Q: What does AM05 give for triclinic Mg₂Ag₃PdAl₄ (P1, no. 1) (remark: doubtful: it includes the strain energy of another functional's geometry)?
A: The enthalpy of mixing ΔH_mix from the C2/m end members MgAg₂Al₂ and MgPd₂Al₂ is -6.674 meV per atom.